Relaxed structures from a DFT study of interstitial H in amorphous In-Si oxide (In:Si = 14:1)

They can include metastable forms and reference structures, such as a clean host or a free molecule. Learned potentials proposed many of the starting structures, and made any amorphous part.

A periodic cell (HIn56O92Si4, charge +1), relaxed in r2SCAN:
153
Lattice="12.5708 0 0 0 12.5708 0 0 0 12.5708" pbc="T T T"
O 10.474 0.493 0.219
In 8.588 5.046 0.214
O 11.219 7.866 0.243
O 10.937 5.234 0.27
O 12.271 10.463 0.337
O 1.484 0.336 0.407
In 5.105 3.403 0.884
In 2.698 6.56 0.918
O 7.65 1.349 0.988
In 12.111 1.141 1.212
Si 10.958 6.588 1.198
O 3.978 10.182 1.22
O 6.419 7.377 1.32
O 4.53 5.493 1.414
In 3.261 12.152 1.402
O 1.448 4.946 1.546
O 3.287 2.488 1.569
In 6.806 12.173 1.642
O 9.399 6.768 1.685
O 1.918 8.318 1.686
In 8.281 8.652 1.814
H 0.682 5.47 1.927
O 8.614 4.308 2.11
Si 5.528 6.432 2.336
O 12.077 6.452 2.328
In 11.77 10.38 2.305
O 6.966 10.22 2.525
O 5.995 2.766 2.629
O 0.381 2.384 2.652
In 8.111 2.409 2.736
O 9.957 9.567 2.687
O 5.047 12.259 2.758
In 4.927 9.531 2.877
O 11.891 12.359 2.903
In 2.173 3.496 3.025
O 10.103 1.96 3.106
O 4.522 7.433 3.136
Si 1.846 8.646 3.26
O 2.449 12.365 3.268
O 6.391 5.619 3.441
In 8.576 5.675 3.685
O 0.44 9.388 3.652
O 8.078 0.127 3.804
In 11.456 3.33 3.889
O 8.175 7.784 3.891
O 3.036 9.569 3.869
O 3.707 4.534 4.024
O 1.806 7.219 4.096
In 0.832 0.66 4.2
In 12.463 6.365 4.334
In 10.31 0.242 4.448
In 4.011 0.601 4.415
In 5.625 3.784 4.429
O 0.722 4.449 4.486
O 10.552 5.158 4.503
In 7.203 10.925 4.601
In 9.908 8.992 4.671
O 2.392 2.087 4.752
O 7.761 3.259 4.819
In 3.552 6.416 4.909
O 5.574 9.605 4.918
O 10.925 10.819 5.033
O 11.872 1.764 5.23
O 5.336 1.847 5.426
O 11.361 7.707 5.437
In 7.499 1.276 5.661
In 6.909 7.814 5.674
O 8.302 9.639 5.811
In 0.187 10.022 5.762
O 8.193 5.987 5.907
In 3.703 9.916 5.887
O 0.925 11.988 5.9
In 1.943 3.631 6.121
O 4.979 7.178 6.215
O 9.491 1.028 6.273
O 6.725 12.024 6.271
O 3.753 12.053 6.254
In 10.281 6.1 6.519
O 1.95 9.073 6.487
O 5.721 4.308 6.594
O 2.913 5.362 6.604
In 7.847 4.087 6.885
In 11.044 2.176 7.144
In 1.998 0.351 7.435
O 0.216 3.588 7.371
O 9.965 4.108 7.358
In 5.083 2.393 7.513
O 2.869 2.322 7.602
O 7.266 2.074 7.675
O 9.65 7.808 7.677
O 6.979 8.324 7.739
In 4.601 5.739 7.816
O 12.077 6.078 7.806
O 12.212 9.659 7.787
In 5.36 11.752 7.785
In 8.549 9.859 7.923
O 4.22 10.006 8.036
O 12.485 0.938 8.143
O 9.776 11.518 8.2
Si 0.228 4.785 8.465
In 1.959 9.288 8.573
In 11.817 11.521 8.572
In 8.471 0.52 8.846
O 3.457 7.456 8.82
In 11.436 7.933 8.82
O 1.667 11.403 8.841
O 4.713 0.779 8.921
In 5.304 8.496 8.95
O 7.873 4.739 8.975
O 1.763 4.984 8.978
O 7.051 11.317 8.98
O 4.792 3.907 9.118
In 8.082 6.926 9.113
O 10.184 2.018 9.296
In 2.889 3.208 9.638
In 9.873 4.238 9.621
O 5.944 6.53 9.566
O 0.8 7.888 9.669
O 12.038 4.191 9.845
O 10.107 6.446 9.947
O 8.405 8.955 9.88
In 12.174 1.755 10.18
O 1.796 1.55 10.323
In 6.604 3.662 10.312
In 2.353 6.551 10.322
O 7.151 1.629 10.44
O 11.178 9.376 10.535
O 12.132 12.206 10.571
O 8.952 12.114 10.819
O 5.731 9.102 10.946
In 1.68 11.93 10.949
In 5.312 0.581 10.962
In 7.463 10.507 11.013
O 2.052 9.777 11.05
O 8.955 3.518 11.408
In 9.645 8.094 11.4
O 2.302 4.249 11.459
O 8.026 6.721 11.626
O 4.464 2.37 11.659
O 3.679 11.944 11.695
In 5.915 6.818 11.752
In 0.325 8.725 11.769
In 3.972 9.706 11.843
In 10.63 11.194 11.756
In 8.823 1.421 11.864
O 3.829 7.314 11.851
In 0.22 4.683 12.001
O 1.087 6.668 12.016
O 12.555 2.588 12.169
O 6.362 4.628 12.154
O 6.313 11.763 12.218
In 2.261 2.257 12.352
O 8.794 9.707 12.566

A periodic cell (HIn56O92Si4, charge +1), relaxed in HSE06:
153
Lattice="12.5708 0 0 0 12.5708 0 0 0 12.5708" pbc="T T T"
O 10.537 0.54 0.157
In 8.597 5.037 0.212
O 11.212 7.836 0.202
O 10.956 5.221 0.283
O 1.517 0.339 0.402
O 12.213 10.438 0.366
In 5.089 3.422 0.893
In 2.701 6.556 0.883
O 7.725 1.284 1.042
In 12.154 1.144 1.198
Si 10.959 6.585 1.188
O 4.029 10.185 1.225
O 6.403 7.392 1.332
O 4.532 5.511 1.403
In 3.257 12.125 1.415
O 1.44 4.98 1.54
O 3.256 2.569 1.559
In 6.77 12.16 1.632
O 9.406 6.772 1.681
O 1.961 8.288 1.715
In 8.28 8.655 1.822
H 0.679 5.511 1.907
O 8.619 4.313 2.107
Si 5.533 6.423 2.342
O 12.076 6.481 2.32
In 11.754 10.397 2.343
O 6.949 10.228 2.536
O 6.012 2.792 2.61
O 0.363 2.403 2.653
In 8.108 2.422 2.745
O 9.956 9.551 2.698
O 5.021 12.349 2.715
In 4.939 9.47 2.875
O 11.891 12.382 2.893
In 2.155 3.529 3.027
O 10.079 1.972 3.157
O 4.537 7.408 3.169
Si 1.86 8.636 3.278
O 2.441 12.393 3.268
O 6.407 5.598 3.423
O 0.458 9.398 3.648
In 8.586 5.686 3.672
O 8.092 0.098 3.859
In 11.448 3.328 3.9
O 8.171 7.781 3.899
O 3.052 9.57 3.861
O 3.722 4.537 4.014
O 1.803 7.232 4.146
In 0.825 0.689 4.193
In 12.453 6.368 4.317
In 3.995 0.623 4.412
In 5.629 3.771 4.428
In 10.301 0.256 4.456
O 0.718 4.463 4.492
O 10.548 5.148 4.494
In 7.201 10.911 4.615
O 2.378 2.113 4.743
In 9.907 8.994 4.678
O 7.741 3.225 4.835
In 3.551 6.393 4.922
O 5.573 9.595 4.913
O 10.939 10.821 4.993
O 11.874 1.779 5.242
O 5.325 1.845 5.428
O 11.327 7.676 5.417
In 7.504 1.254 5.677
In 6.917 7.796 5.682
In 0.197 10.069 5.749
O 8.308 9.635 5.82
O 8.199 5.968 5.903
In 3.709 9.96 5.865
O 0.925 12.022 5.888
In 1.924 3.626 6.129
O 5.008 7.121 6.204
O 3.748 12.07 6.248
O 9.503 1.026 6.283
O 6.696 12.016 6.266
In 10.271 6.093 6.517
O 1.954 9.133 6.466
O 5.735 4.281 6.608
O 2.941 5.321 6.612
In 7.851 4.067 6.885
In 11.043 2.168 7.157
In 1.99 0.345 7.436
O 0.211 3.593 7.386
O 9.959 4.102 7.366
In 5.082 2.382 7.512
O 2.859 2.308 7.6
O 7.27 2.051 7.68
O 9.652 7.808 7.679
O 6.981 8.311 7.739
In 4.627 5.72 7.811
O 12.053 6.083 7.815
O 12.201 9.685 7.763
In 5.365 11.748 7.792
In 8.539 9.851 7.934
O 4.25 9.997 8
O 12.478 0.921 8.154
O 9.759 11.51 8.222
Si 0.202 4.793 8.474
In 1.963 9.299 8.534
In 11.795 11.521 8.574
O 3.462 7.465 8.801
In 11.427 7.949 8.811
O 1.707 11.394 8.839
In 8.466 0.513 8.875
O 4.744 0.774 8.919
In 5.306 8.491 8.945
O 7.866 4.723 8.979
O 1.734 5.01 8.983
O 7.06 11.317 8.984
O 4.774 3.887 9.122
In 8.08 6.918 9.109
O 10.199 2.011 9.306
In 2.846 3.228 9.605
In 9.862 4.228 9.626
O 5.947 6.53 9.561
O 0.802 7.936 9.639
O 12.019 4.203 9.85
O 10.076 6.446 9.94
O 8.385 8.945 9.881
In 12.172 1.73 10.2
O 1.802 1.55 10.314
In 6.591 3.656 10.31
In 2.341 6.591 10.291
O 7.158 1.637 10.46
O 11.159 9.37 10.531
O 12.161 12.178 10.561
O 8.954 12.108 10.846
O 5.706 9.117 10.928
In 1.71 11.93 10.932
In 5.312 0.581 10.963
In 7.458 10.5 11.016
O 2.035 9.785 11.111
O 8.97 3.51 11.421
O 2.296 4.232 11.439
In 9.624 8.09 11.397
O 4.482 2.341 11.705
O 8.018 6.709 11.651
O 3.69 11.928 11.688
In 5.915 6.802 11.752
O 3.837 7.301 11.83
In 0.3 8.738 11.757
In 10.643 11.21 11.754
In 8.823 1.419 11.886
In 3.966 9.705 11.852
In 0.231 4.679 11.993
O 1.092 6.674 11.98
O 6.351 4.619 12.14
O 0.015 2.588 12.156
O 6.328 11.778 12.201
In 2.29 2.257 12.334
O 8.764 9.679 12.568

A periodic cell (In56O92Si4), relaxed in r2SCAN:
152
Lattice="12.5708 0 0 0 12.5708 0 0 0 12.5708" pbc="T T T"
O 11.171 7.788 0.074
O 10.472 0.486 0.233
In 8.612 5.069 0.209
O 12.237 10.409 0.344
O 1.505 0.321 0.383
O 11.027 5.197 0.588
In 5.133 3.377 0.894
O 7.65 1.371 0.988
In 2.672 6.549 1.03
In 12.15 1.09 1.183
Si 10.929 6.695 1.24
O 4.034 10.243 1.226
O 6.423 7.369 1.338
O 4.579 5.449 1.427
In 3.31 12.223 1.398
O 3.332 2.349 1.554
O 1.538 4.915 1.58
O 9.318 6.806 1.58
O 1.979 8.387 1.716
In 6.824 12.187 1.662
In 8.265 8.674 1.809
O 8.543 4.331 2.105
Si 5.538 6.413 2.347
In 11.776 10.318 2.322
O 11.891 7.083 2.431
O 6.953 10.218 2.522
O 0.395 2.332 2.635
In 8.115 2.42 2.74
O 6.001 2.762 2.651
O 9.899 9.646 2.704
O 5.072 12.293 2.777
In 4.925 9.516 2.88
O 11.891 12.32 2.886
In 2.183 3.49 2.956
O 10.093 1.946 3.106
O 4.496 7.412 3.11
Si 1.868 8.677 3.291
O 2.462 12.318 3.263
O 6.377 5.643 3.504
In 8.57 5.672 3.683
O 0.5 9.47 3.698
O 8.082 0.099 3.792
In 11.475 3.293 3.862
O 8.197 7.771 3.886
O 3.079 9.559 3.921
O 3.696 4.502 4.045
O 1.807 7.239 4.107
In 0.842 0.633 4.171
In 12.473 6.326 4.2
In 10.32 0.208 4.431
In 4.003 0.573 4.432
In 5.621 3.774 4.445
O 10.557 5.134 4.427
O 0.714 4.424 4.453
In 7.236 10.89 4.598
O 2.4 2.07 4.71
In 9.948 8.949 4.662
O 7.757 3.238 4.826
In 3.544 6.402 4.896
O 5.61 9.566 4.916
O 10.934 10.791 5.054
O 11.874 1.725 5.21
O 5.335 1.828 5.435
O 11.389 7.648 5.423
In 7.498 1.248 5.653
In 6.915 7.788 5.672
O 8.329 9.601 5.808
In 0.208 10.024 5.795
O 8.207 5.967 5.904
In 3.747 9.858 5.929
O 0.939 11.989 5.89
In 1.956 3.62 6.065
O 4.955 7.19 6.214
O 9.492 1 6.254
O 3.762 12.017 6.269
O 6.731 11.991 6.262
In 10.31 6.075 6.483
O 1.968 9.066 6.53
O 5.725 4.309 6.601
O 2.911 5.35 6.594
In 7.853 4.063 6.885
In 11.05 2.144 7.128
O 0.222 3.57 7.299
O 9.964 4.082 7.328
In 1.985 0.332 7.438
In 5.08 2.384 7.508
O 2.863 2.303 7.568
O 7.261 2.049 7.663
O 9.646 7.784 7.672
O 6.965 8.293 7.737
In 4.579 5.744 7.817
O 12.052 6.043 7.81
O 12.217 9.64 7.804
In 5.365 11.745 7.786
In 8.556 9.833 7.913
O 4.243 9.986 8.065
O 12.477 0.915 8.154
O 9.773 11.497 8.203
Si 0.203 4.732 8.435
In 1.958 9.251 8.616
In 11.806 11.49 8.629
In 11.431 7.898 8.814
O 1.659 11.382 8.847
In 8.481 0.515 8.851
O 4.724 0.777 8.919
O 1.735 4.973 8.94
O 3.439 7.431 8.891
O 7.867 4.696 8.984
In 5.306 8.473 8.986
O 7.051 11.325 8.986
O 4.755 3.901 9.097
In 8.069 6.887 9.103
O 10.157 1.982 9.28
In 2.834 3.219 9.579
In 9.878 4.21 9.614
O 5.926 6.495 9.568
O 0.779 7.844 9.695
O 12.016 4.078 9.767
O 10.088 6.42 9.939
O 8.353 8.95 9.86
In 12.178 1.798 10.18
O 1.809 1.546 10.307
In 6.536 3.661 10.306
O 7.168 1.656 10.445
In 2.324 6.47 10.383
O 11.155 9.417 10.487
O 12.138 12.233 10.603
O 8.948 12.12 10.825
In 1.694 11.929 10.944
In 5.329 0.577 10.957
O 5.714 9.1 10.972
O 2.04 9.767 11.042
In 7.444 10.518 11.013
In 9.595 8.11 11.35
O 2.325 4.264 11.417
O 9.075 3.526 11.461
O 4.517 2.386 11.646
O 7.993 6.711 11.576
In 0.302 8.705 11.741
O 3.696 11.937 11.675
In 5.892 6.794 11.778
In 10.619 11.191 11.766
In 8.836 1.436 11.869
O 3.821 7.304 11.925
In 3.935 9.655 11.885
O 1.098 6.686 12.078
O 0.035 2.593 12.192
O 6.388 4.61 12.155
O 6.337 11.792 12.232
In 2.304 2.259 12.316
In 0.336 4.682 12.396
O 8.784 9.717 12.55

A periodic cell (HIn56O92Si4, charge -1), relaxed in r2SCAN:
153
Lattice="12.5708 0 0 0 12.5708 0 0 0 12.5708" pbc="T T T"
O 11.149 7.759 0.034
In 8.572 5.059 0.233
O 1.469 0.369 0.319
O 12.158 10.433 0.303
O 11.008 5.225 0.743
In 5.132 3.219 0.819
O 4.848 0.982 0.854
O 7.89 1.074 1.136
In 2.711 6.625 1.081
O 4.277 10.409 1.169
In 3.233 12.231 1.184
Si 10.881 6.764 1.271
O 6.422 7.289 1.325
In 11.717 1.392 1.368
H 3.039 2.833 1.472
O 4.543 5.355 1.473
In 6.414 12.211 1.489
O 9.268 6.846 1.576
O 2.081 8.545 1.669
O 1.438 5.134 1.77
In 8.297 8.742 1.778
O 8.376 4.329 2.115
Si 5.507 6.37 2.333
In 11.757 10.368 2.283
O 11.811 7.273 2.45
O 6.977 10.213 2.404
O 10.254 2.203 2.73
O 0.472 2.347 2.696
O 5.988 2.763 2.657
O 9.901 9.712 2.74
In 8.151 2.341 2.751
In 4.973 9.553 2.885
O 11.799 12.376 2.903
In 2.145 3.621 3.026
O 4.443 7.42 3.023
O 2.634 12.534 3.117
Si 1.922 8.789 3.247
O 5.484 11.989 3.419
O 6.324 5.695 3.574
O 0.556 9.589 3.633
In 8.547 5.679 3.665
In 11.498 3.343 3.916
O 8.231 7.769 3.874
O 3.124 9.659 3.91
O 8.369 0.237 4.022
O 1.824 7.333 4.038
In 0.894 0.645 4.065
O 3.691 4.513 4.109
In 12.509 6.375 4.112
O 10.571 5.182 4.383
In 4.082 0.549 4.499
In 5.645 3.784 4.452
O 0.709 4.471 4.517
In 7.147 11.033 4.494
In 10.383 0.074 4.691
O 2.398 2.085 4.749
In 9.941 8.943 4.677
O 7.825 3.202 4.818
In 3.531 6.459 4.882
O 5.663 9.489 4.91
O 11.746 1.686 5.182
O 10.999 10.712 5.184
O 11.451 7.668 5.395
O 5.349 1.884 5.486
In 6.914 7.801 5.612
In 7.521 1.268 5.742
O 8.296 9.689 5.721
O 0.994 11.971 5.749
In 0.312 9.954 5.765
O 8.238 5.961 5.879
In 3.848 9.855 5.945
In 2.014 3.634 6.123
O 4.944 7.202 6.208
O 3.77 12.018 6.315
O 6.714 12.022 6.282
In 10.362 6.069 6.443
O 2.075 9.021 6.503
O 9.494 0.948 6.566
O 5.748 4.335 6.6
O 2.863 5.429 6.579
In 7.875 4.078 6.873
In 11.122 2.175 7.207
O 0.243 3.563 7.291
O 9.989 4.082 7.305
In 1.973 0.345 7.361
O 2.874 2.305 7.619
In 5.084 2.397 7.563
O 9.685 7.785 7.604
O 7.267 2.091 7.741
O 6.981 8.225 7.69
In 4.54 5.754 7.798
O 12.078 6.015 7.803
O 12.357 9.553 7.782
In 8.555 9.782 7.823
In 5.388 11.782 7.855
O 12.506 0.848 8.066
O 4.319 9.977 8.073
O 9.892 11.31 8.201
Si 0.22 4.705 8.457
In 11.914 11.441 8.509
In 1.983 9.198 8.61
In 8.67 0.411 8.656
In 11.456 7.875 8.788
O 1.706 11.358 8.756
O 1.76 4.929 8.947
O 3.454 7.416 8.937
O 7.167 11.281 8.862
O 4.746 0.807 8.981
O 7.913 4.719 8.95
In 8.091 6.879 9.045
In 5.339 8.437 8.978
O 4.709 3.963 9.072
O 10.175 1.978 9.305
In 9.898 4.223 9.625
O 5.954 6.452 9.578
In 2.83 3.186 9.696
O 0.789 7.779 9.694
O 12.004 4.068 9.767
O 8.344 8.911 9.804
O 10.092 6.427 9.897
In 6.502 3.827 10.24
O 1.585 1.613 10.354
In 2.305 6.438 10.433
O 11.155 9.37 10.442
In 11.98 1.717 10.47
O 12.151 12.118 10.489
O 6.917 1.86 10.715
O 8.93 12.178 10.719
In 1.672 11.951 10.84
In 7.468 10.516 10.903
O 5.729 9.05 10.964
O 2.016 9.742 11.011
In 5.164 0.694 11.127
In 9.587 8.097 11.307
O 4.088 2.555 11.489
O 9.11 3.551 11.477
O 2.173 4.404 11.495
O 3.641 11.81 11.472
O 8.005 6.679 11.567
In 0.278 8.731 11.713
In 10.601 11.211 11.652
In 8.674 1.445 11.823
In 5.907 6.823 11.784
In 3.934 9.654 11.854
O 3.837 7.319 11.959
O 6.358 11.764 12.03
O 6.333 4.588 12.167
O 1.113 6.8 12.162
O 10.653 0.769 12.317
In 2.098 2.323 12.38
O 12.541 2.747 12.382
In 0.31 4.835 12.512
O 8.848 9.754 12.469

A periodic cell (HIn56O92Si4, charge -1), relaxed in HSE06:
153
Lattice="12.5708 0 0 0 12.5708 0 0 0 12.5708" pbc="T T T"
O 11.143 7.788 0.047
In 8.588 5.053 0.221
O 1.541 0.356 0.284
O 12.129 10.431 0.319
O 10.986 5.246 0.658
O 4.873 0.981 0.845
In 5.118 3.232 0.806
In 2.71 6.605 1.038
O 7.929 1.066 1.168
O 4.258 10.398 1.168
In 3.269 12.24 1.186
Si 10.885 6.76 1.257
O 6.415 7.303 1.322
In 11.658 1.437 1.399
H 3.042 2.822 1.47
O 4.543 5.385 1.455
In 6.437 12.222 1.495
O 9.285 6.862 1.601
O 1.47 5.097 1.719
O 2.1 8.489 1.694
In 8.31 8.755 1.784
O 8.399 4.355 2.109
Si 5.512 6.378 2.332
In 11.761 10.397 2.301
O 11.862 7.178 2.423
O 6.979 10.211 2.414
O 6 2.794 2.628
O 10.24 2.252 2.742
O 0.453 2.36 2.708
In 8.144 2.381 2.747
O 9.933 9.674 2.747
In 4.974 9.546 2.879
O 11.792 12.399 2.905
In 2.132 3.631 3.035
O 2.652 0.014 3.105
O 4.476 7.425 3.056
Si 1.929 8.761 3.261
O 5.493 12.003 3.411
O 6.34 5.675 3.547
O 0.556 9.567 3.625
In 8.555 5.705 3.657
In 11.492 3.351 3.949
O 8.222 7.778 3.896
O 3.123 9.656 3.9
In 0.899 0.668 4.044
O 8.387 0.211 4.063
O 3.71 4.519 4.063
In 12.496 6.384 4.146
O 1.824 7.327 4.085
In 5.646 3.777 4.441
O 10.558 5.173 4.404
In 4.085 0.55 4.503
O 0.701 4.484 4.519
In 7.133 11.034 4.504
In 10.383 0.069 4.729
In 9.928 8.955 4.692
O 2.378 2.11 4.751
O 7.808 3.171 4.819
In 3.546 6.435 4.873
O 5.653 9.494 4.911
O 11.717 1.689 5.191
O 11.013 10.713 5.168
O 11.402 7.649 5.39
O 5.333 1.889 5.476
In 6.909 7.806 5.623
O 8.292 9.7 5.737
O 1.026 11.982 5.7
In 7.522 1.261 5.753
In 0.327 9.993 5.753
O 8.231 5.947 5.879
In 3.847 9.891 5.931
In 1.989 3.621 6.144
O 4.964 7.156 6.196
O 3.769 12.03 6.314
O 6.683 12.034 6.272
In 10.333 6.062 6.455
O 2.08 9.072 6.498
O 9.491 0.935 6.601
O 5.75 4.316 6.598
O 2.89 5.386 6.561
In 7.865 4.07 6.876
In 11.122 2.16 7.23
In 1.963 0.328 7.346
O 0.222 3.561 7.303
O 9.972 4.071 7.321
O 2.863 2.286 7.627
In 5.079 2.391 7.554
O 9.683 7.785 7.617
O 7.262 2.094 7.732
O 6.983 8.214 7.699
In 4.549 5.738 7.783
O 12.054 6.014 7.807
O 12.356 9.565 7.764
In 8.555 9.764 7.839
In 5.403 11.779 7.865
O 12.507 0.794 8.003
O 4.356 9.973 8.042
O 9.901 11.279 8.214
Si 0.193 4.707 8.465
In 11.914 11.429 8.53
In 1.974 9.204 8.588
In 8.702 0.385 8.657
In 11.452 7.883 8.782
O 1.723 11.351 8.759
O 1.735 4.933 8.94
O 3.453 7.413 8.917
O 7.192 11.288 8.86
O 4.785 0.809 8.974
O 7.902 4.715 8.96
In 5.332 8.428 8.976
O 4.696 3.957 9.065
In 8.083 6.877 9.062
O 10.208 1.96 9.312
In 9.884 4.219 9.628
O 5.956 6.46 9.588
In 2.811 3.189 9.693
O 0.792 7.808 9.672
O 11.98 4.083 9.774
O 8.335 8.907 9.818
O 10.071 6.433 9.897
In 6.484 3.825 10.235
O 1.552 1.629 10.352
In 2.292 6.448 10.405
O 11.155 9.363 10.444
In 11.959 1.707 10.536
O 12.164 12.117 10.495
O 8.945 12.18 10.729
O 6.903 1.879 10.754
In 1.698 11.961 10.835
O 5.713 9.066 10.947
In 7.468 10.517 10.907
O 2.003 9.757 11.048
In 5.17 0.695 11.131
In 9.584 8.097 11.312
O 3.676 11.796 11.43
O 4.071 2.545 11.489
O 9.111 3.536 11.477
O 2.156 4.401 11.469
O 8.006 6.678 11.594
In 0.27 8.74 11.712
In 10.61 11.215 11.654
In 8.656 1.435 11.835
In 5.907 6.816 11.79
In 3.93 9.658 11.848
O 3.837 7.314 11.933
O 6.395 11.784 12.039
O 1.106 6.8 12.128
O 6.318 4.587 12.153
O 10.656 0.784 12.322
In 2.094 2.326 12.378
O 12.544 2.745 12.411
In 0.31 4.835 12.5
O 8.842 9.748 12.468

A periodic cell (HIn56O92Si4, charge +1), relaxed in r2SCAN:
153
Lattice="12.5708 0 0 0 12.5708 0 0 0 12.5708" pbc="T T T"
O 11.212 7.772 0.097
In 8.608 5.018 0.207
O 10.475 0.465 0.27
O 1.507 0.325 0.368
O 12.27 10.39 0.352
O 11.065 5.155 0.588
In 5.183 3.348 0.888
O 7.632 1.393 0.976
In 2.771 6.522 1.005
In 12.167 1.121 1.161
Si 10.954 6.644 1.201
O 3.816 10.128 1.242
O 4.658 5.429 1.393
O 6.473 7.37 1.358
In 3.278 12.185 1.393
O 3.362 2.333 1.532
O 1.594 4.917 1.55
O 9.431 6.791 1.724
In 6.846 12.201 1.679
O 1.719 8.186 1.832
In 8.297 8.662 1.813
H 0.374 7.424 2.016
O 8.485 4.352 2.116
Si 5.553 6.426 2.344
In 11.796 10.395 2.337
O 12.096 6.956 2.358
O 6.977 10.211 2.505
O 0.407 2.361 2.616
In 8.114 2.424 2.746
O 5.998 2.728 2.668
O 9.982 9.565 2.685
In 4.924 9.572 2.849
O 5.059 12.17 2.775
In 2.214 3.482 2.93
O 11.903 12.374 2.884
O 4.429 7.419 3.008
O 10.093 1.97 3.09
O 2.456 12.322 3.262
Si 1.843 8.666 3.385
O 6.353 5.696 3.556
In 8.565 5.693 3.692
O 0.466 9.461 3.736
O 8.067 0.106 3.771
In 11.483 3.312 3.838
O 8.198 7.795 3.9
O 3.075 9.556 3.911
O 3.723 4.512 3.989
In 0.853 0.673 4.167
O 1.791 7.266 4.258
In 10.323 0.246 4.425
In 4.012 0.545 4.43
In 5.628 3.771 4.445
O 0.736 4.417 4.444
O 10.586 5.17 4.391
In 12.5 6.308 4.359
In 7.226 10.895 4.595
O 2.429 2.08 4.687
In 9.939 8.986 4.676
O 7.76 3.241 4.828
In 3.581 6.382 4.871
O 5.608 9.557 4.885
O 10.931 10.828 5.026
O 11.876 1.756 5.198
O 5.335 1.818 5.426
O 11.358 7.658 5.424
In 7.496 1.248 5.657
In 6.914 7.796 5.666
O 8.323 9.624 5.818
In 0.202 10.082 5.815
O 8.203 5.966 5.903
In 3.772 9.824 5.939
O 0.936 12.032 5.883
In 1.961 3.604 6.059
O 9.494 1.016 6.24
O 4.942 7.218 6.202
O 3.768 11.994 6.268
O 6.729 11.99 6.263
In 10.281 6.083 6.497
O 1.963 9.116 6.543
O 5.729 4.313 6.594
O 2.931 5.329 6.562
In 7.853 4.058 6.891
In 11.054 2.152 7.122
O 0.227 3.577 7.288
O 9.966 4.091 7.322
In 1.996 0.328 7.44
In 5.08 2.379 7.498
O 2.869 2.294 7.555
O 7.257 2.051 7.664
O 9.647 7.794 7.673
O 6.97 8.29 7.732
In 4.576 5.747 7.802
O 12.062 6.055 7.777
O 12.193 9.664 7.8
In 5.367 11.741 7.793
In 8.547 9.847 7.923
O 4.25 9.974 8.087
O 12.484 0.924 8.152
O 9.765 11.512 8.205
Si 0.208 4.744 8.418
In 1.988 9.271 8.625
In 11.795 11.51 8.637
In 11.447 7.906 8.794
O 1.657 11.393 8.848
In 8.479 0.523 8.866
O 4.734 0.778 8.925
O 1.742 4.987 8.919
O 3.475 7.405 8.883
O 7.877 4.684 8.996
In 5.33 8.465 9.003
O 7.05 11.324 9.003
O 4.75 3.911 9.078
In 8.088 6.886 9.089
O 10.168 1.985 9.266
In 2.828 3.226 9.548
In 9.886 4.2 9.617
O 5.974 6.502 9.601
O 0.8 7.847 9.673
O 12.028 4.096 9.756
O 10.096 6.423 9.933
O 8.362 8.941 9.866
In 12.192 1.807 10.166
O 1.83 1.546 10.295
In 6.511 3.64 10.287
O 7.194 1.647 10.446
In 2.346 6.469 10.372
O 11.176 9.406 10.495
O 12.14 12.24 10.611
O 8.964 12.111 10.841
In 1.701 11.935 10.937
In 5.358 0.564 10.96
O 5.751 9.098 10.986
O 2.075 9.769 11.013
In 7.471 10.514 11.03
In 9.626 8.107 11.343
O 2.357 4.269 11.394
O 9.154 3.498 11.482
O 4.566 2.39 11.627
O 8.053 6.718 11.674
In 0.329 8.715 11.702
O 3.709 11.943 11.692
In 5.939 6.786 11.793
In 10.639 11.186 11.786
In 8.859 1.427 11.881
O 3.861 7.312 11.925
In 3.981 9.696 11.857
O 6.435 4.588 12.137
O 1.131 6.699 12.078
O 0.063 2.596 12.17
In 2.348 2.251 12.292
O 6.326 11.756 12.259
In 0.388 4.675 12.366
O 8.827 9.706 12.558
